Formula & Symmetry & Method & Remark & Energy per atom referenced to the Pnma structure [meV per atom] \\
\hline
anatase-type zirconia & I4$_1$/amd, No. 141 & DFT (LDA) & - & 40.75 \\
orthorhombic Ag1 Te1 Tl1 & Cmcm, No. 63 & r²SCAN+SOC & doubtful: it includes the strain energy of another functional's geometry & 9.22 \\
anatase-type tin dioxide & I4$_1$/amd, No. 141 & DFT-PBEsol & - & -58.29 \\